DFT results

Compound  System  Functional  Remark  Transition-state energy of a proton's move on adsorption (relative to the separated reactants) [eV]
amorphous Ta2O5 surface with an OH density of 4.7 nm⁻²  reaction O-H* + MoO2Cl2 → O-MoO2Cl* + HCl, lateral cell area: 1.27 nm²  optB88-vdW//r2SCAN+rVV10  r2SCAN+rVV10 missed its lab check on barriers; a higher saddle may lie on the way; a lower path may exist; a proton moves first, over the path's highest saddle; one patch of a glass that a learned potential made; the slab has a lower form  -0.94
amorphous HfO2 surface with an OH density of 6.7 nm⁻²  reaction TiCl4 → TiCl3* + Cl*, lateral cell area: 1.19 nm²  rev-vdW-DF2//r2SCAN+rVV10  r2SCAN+rVV10 missed its lab check on barriers; a lower path may exist; a proton moves first, over the path's highest saddle; one patch of a glass that a learned potential made  -1.01